RaCaGdBiO6 [C2/c], 155Gd Mössbauer spectrum / r2SCAN / Gd Mössbauer isomer shift with respect to a source in SmPd₃ 0.47 mm/s / Gd quadrupole coupling constant -4.41 mm/s / main component Vzz of the EFG tensor at Gd -10.0 ×10²¹ V/m² / EFG asymmetry (Gd) 0.19
Gd₂PtAl₆Si₄ [R-3m], 155Gd Mössbauer spectrum / r2SCAN / Gd Mössbauer isomer shift with respect to a source in SmPd₃ 0.55 mm/s / Gd quadrupole coupling constant 0.42 mm/s / main component Vzz of the EFG tensor at Gd 0.95 ×10²¹ V/m² / EFG asymmetry (Gd) 0.00
Gd(NO₃)₃ [P2₁/c], 155Gd Mössbauer spectrum / r2SCAN+rVV10 / Gd Mössbauer isomer shift with respect to a source in SmPd₃ 0.63 mm/s / Gd quadrupole coupling constant -2.89 mm/s / main component Vzz of the EFG tensor at Gd -6.56 ×10²¹ V/m² / EFG asymmetry (Gd) 0.67
Gd₂Pt₄ZnSi₃ [P-4m2], 155Gd Mössbauer spectrum / r2SCAN / Gd Mössbauer isomer shift with respect to a source in SmPd₃ 0.58 mm/s / Gd quadrupole coupling constant 3.02 mm/s / main component Vzz of the EFG tensor at Gd 6.85 ×10²¹ V/m² / EFG asymmetry (Gd) 0.19
GdBiO₂I₂ [P4mm], 155Gd Mössbauer spectrum / r2SCAN+rVV10 / Gd Mössbauer isomer shift with respect to a source in SmPd₃ 0.52 mm/s / Gd quadrupole coupling constant 6.42 mm/s / main component Vzz of the EFG tensor at Gd 14.6 ×10²¹ V/m² / EFG asymmetry (Gd) 0.00
GdSeI [Pmmn], 155Gd Mössbauer spectrum / r2SCAN+rVV10 / Gd Mössbauer isomer shift with respect to a source in SmPd₃ 0.53 mm/s / Gd quadrupole coupling constant -0.78 mm/s / main component Vzz of the EFG tensor at Gd -1.77 ×10²¹ V/m² / EFG asymmetry (Gd) 0.08
GdP [Fm-3m], 155Gd Mössbauer spectrum / r2SCAN / Gd Mössbauer isomer shift with respect to a source in SmPd₃ 0.51 mm/s / Gd quadrupole coupling constant -0.07 mm/s / main component Vzz of the EFG tensor at Gd -0.168 ×10²¹ V/m² / EFG asymmetry (Gd) 0.00
GdPt2Sn [P63/mmc], 155Gd Mössbauer spectrum / r2SCAN / Gd Mössbauer isomer shift with respect to a source in SmPd₃ 0.38 mm/s / Gd quadrupole coupling constant -3.41 mm/s / main component Vzz of the EFG tensor at Gd -7.76 ×10²¹ V/m² / EFG asymmetry (Gd) 0.00
CsGdS4 [P4/nbm], 155Gd Mössbauer spectrum / r2SCAN+rVV10 / Gd Mössbauer isomer shift with respect to a source in SmPd₃ 0.57 mm/s / Gd quadrupole coupling constant 1.66 mm/s / main component Vzz of the EFG tensor at Gd 3.77 ×10²¹ V/m² / EFG asymmetry (Gd) 0.00
half-Heusler GdPtBi, 155Gd Mössbauer spectrum / r2SCAN+rVV10 / Gd Mössbauer isomer shift with respect to a source in SmPd₃ 0.40 mm/s / Gd quadrupole coupling constant -0.02 mm/s / main component Vzz of the EFG tensor at Gd -0.041 ×10²¹ V/m² / EFG asymmetry (Gd) 0.00
GdYCF2 [P3m1], 155Gd Mössbauer spectrum / r2SCAN / Gd Mössbauer isomer shift with respect to a source in SmPd₃ 0.46 mm/s / Gd quadrupole coupling constant 2.64 mm/s / main component Vzz of the EFG tensor at Gd 6.01 ×10²¹ V/m² / EFG asymmetry (Gd) 0.01
GdPd₂In [Fm-3m], 155Gd Mössbauer spectrum / r2SCAN / Gd Mössbauer isomer shift with respect to a source in SmPd₃ 0.27 mm/s
Gd4Po3S4 [C2/m], 155Gd Mössbauer spectrum / r2SCAN+rVV10 / Gd Mössbauer isomer shift with respect to a source in SmPd₃ 0.54 mm/s / Gd quadrupole coupling constant 3.01 mm/s / main component Vzz of the EFG tensor at Gd 6.84 ×10²¹ V/m² / EFG asymmetry (Gd) 0.58
GdFe₆Ga₆ [Immm], 155Gd Mössbauer spectrum / r2SCAN / Gd Mössbauer isomer shift with respect to a source in SmPd₃ 0.45 mm/s / Gd quadrupole coupling constant -3.30 mm/s / main component Vzz of the EFG tensor at Gd -7.51 ×10²¹ V/m² / EFG asymmetry (Gd) 0.08
Ca4GdO(BO3)3 [Cm], 155Gd Mössbauer spectrum / r2SCAN / Gd Mössbauer isomer shift with respect to a source in SmPd₃ 0.53 mm/s / Gd quadrupole coupling constant -7.93 mm/s / main component Vzz of the EFG tensor at Gd -18.0 ×10²¹ V/m² / EFG asymmetry (Gd) 0.62
TlGdZnSe₃ [Cmcm], 155Gd Mössbauer spectrum / r2SCAN+rVV10 / Gd Mössbauer isomer shift with respect to a source in SmPd₃ 0.52 mm/s / Gd quadrupole coupling constant 2.52 mm/s / main component Vzz of the EFG tensor at Gd 5.73 ×10²¹ V/m² / EFG asymmetry (Gd) 0.15